DFT results

* Ti2WCo3Ge3(010) (space group Amm2), film 5.2 angstroms in thickness: hybrid DFT (HSE06) net spin moment 0.78 μB per atom
* VW(100) (space group Cmmm), film 7.7 angstroms in thickness: r2SCAN+D3(BJ)-ATM (remark: doubtful) net spin moment 0.45 μB per atom
* LiLa2ReO6(010) (space group P21/c), film 8.5 angstroms in thickness: DFT-PBEsol net spin moment 0.20 μB per atom
* Fe4CoAl, (110) film, about 8 Å thick, with In for the outermost Al: DFT-PBEsol net spin moment 1.83 μB per atom
* CoPd2 (space group I4/mmm): DFT (r2SCAN) net spin moment 0.91 μB per atom
* Mg4VO5 (space group I4/m), (001) surface, 8.5 Å film: DFT-PBEsol (remark: not the ground state) net spin moment 0.29 μB per atom
* Fe3Sn, film with its surfaces parallel to the (10-10) planes, t ≈ 9 Å, outermost Sn atoms replaced with Ge: hybrid DFT (HSE06) net spin moment 2.06 μB per atom
* Li2OsCl6 (space group R-3), two-dimensional structure, 1-layer slab: r2SCAN+SOC net spin moment 0.20 μB per atom
* SrCoAsO6 (space group P312): GAM net spin moment 0.22 μB per atom
* TiMnFeCo(110) (space group F-43m), film 4.0 angstroms in thickness: DFT (r2SCAN) (remark: doubtful) net spin moment 1.53 μB per atom
* FePd2Zn, film with its surfaces parallel to the (110) planes, thickness ≈ 8 Å: DFT (r2SCAN) net spin moment 0.89 μB per atom
* NbAu6Ni (space group P4/mmm): optB88-vdW net spin moment 0.03 μB per atom
* Co3Pt4Cu (space group P4/mmm), (110) surface, 5.7 Å film: HISS (remark: doubtful: the cells may be in different spin or electronic states, so their differences needn't come from the stated change) net spin moment 1.09 μB per atom
* SrPuO4(11-20) (space group R-3m), film 7.8 angstroms in thickness: DFT-PBEsol net spin moment 0.33 μB per atom
* MnCo2Al, (110) film, about 10 Å thick: DFT (r2SCAN) net spin moment 1.29 μB per atom
* FeRh2Ge, film with its surfaces parallel to the (100) planes, around 8 Å in thickness, indices relative to the ordered structure's axes, outermost Fe exchanged for Ru: HSE12 net spin moment 0.98 μB per atom
* Cr3Co (space group Pm-3n): DFT (r2SCAN) net spin moment 0.66 μB per atom
* Tl2ReBr6 (space group C2/m): hybrid DFT (HSE06) (remark: not the ground state) net spin moment 0.33 μB per atom
* MnFe3CoNi (space group P4mm), (110) surface, 5.2 Å film: hybrid DFT (HSE06) net spin moment 2.59 μB per atom
* EuCd2Sb2(0001) (space group P-3m1), film 7.4 angstroms in thickness: DFT (r2SCAN) net spin moment 1.40 μB per atom
* FeCuSb2O6 (space group R3): DFT (r2SCAN) (remark: doubtful: a reported test of magnetic order or of stability may not show what is said of it) net spin moment 0.50 μB per atom
* Co2Cu2Ni3 (space group P-1): DFT-PBEsol net spin moment 0.70 μB per atom
* Zr3Cr2N5(100) (space group C2/m), film 13.1 angstroms in thickness: HSE12s net spin moment 0.59 μB per atom
* Ti2NiAl3 (space group P63/mmc): hybrid DFT (HSE06) (remark: doubtful) net spin moment 0.50 μB per atom